DFT results

According to r2SCAN+rVV10, Cu2In2Te3S [C2] has an rms atomic displacement of copper per Cartesian direction at 298 K of 0.134 angstrom, an rms atomic displacement of indium per Cartesian direction at 298 K of 0.117 angstrom, an rms atomic displacement of tellurium per Cartesian direction at 298 K of 0.108 angstrom and an rms atomic displacement of sulfur per Cartesian direction at 298 K of 0.108 angstrom.